Computed values

| Formula | Space group | System | Functional | Calculated band gap [eV] |
|---|---|---|---|---|
| Ti4C | Pm-3m, no. 221 | - | LAK | 0.00 |
| Mg2YSi2 | P4/mmm | -0.8% biaxial strain in the (001) plane | mBEEF | 0.00 |
| Ti2GeO6 | P-31m, no. 162 | - | r2SCAN meta-GGA | 1.76 |
| RaMgBiH | P3m1, no. 156 | - | r²SCAN+SOC | 1.39 |